monoclinic ordered PtGe0.5Si0.5 in P21
functional: PBEsol
remark: doubtful: it includes the strain energy of another functional's geometry
ΔHf: -0.5 eV atom⁻¹

double perovskite ReCoSr2O6
functional: PBE+U
ΔHf: -2.5 eV atom⁻¹

zinc-blende SiGe in F-43m
functional: r2SCAN
ΔHf: 0.0 eV atom⁻¹

orthorhombic NbMnS4 in Amm2
functional: rev-vdW-DF2
ΔHf: -0.9 eV atom⁻¹

rhombohedral SnPbSb2 in R3m
functional: r2SCAN
remark: doubtful: it includes the strain energy of another functional's geometry
ΔHf: 0.1 eV atom⁻¹

tetragonal CdMnPb2O4 in P4/mmm
functional: PBE
ΔHf: -1.1 eV atom⁻¹

tetragonal Ti2BaCaO6 in P4/mmm
functional: PBE
ΔHf: -3.1 eV atom⁻¹

cubic TiPbO3, optimization started from an orthorhombic Pmmm cell
functional: MS2
ΔHf: -2.3 eV atom⁻¹
observed: TiPbO3 (macedonite, P4mm): formation enthalpy -1198.7 kJ/mol (298.15 K)

RuNi2Pb in Fm-3m
functional: PBE
ΔHf: 0.4 eV atom⁻¹

La2YAl3O9 in Cmmm
functional: PBE
ΔHf: -3.2 eV atom⁻¹

orthorhombic ordered TiGa0.25Al0.75 in Pmmm
functional: r2SCAN
remark: doubtful: it includes the strain energy of another functional's geometry
ΔHf: -0.5 eV atom⁻¹

rhombohedral W2CuTi in R3m
functional: PET-OMat-S (machine-learned potential)
ΔHf: 0.3 eV atom⁻¹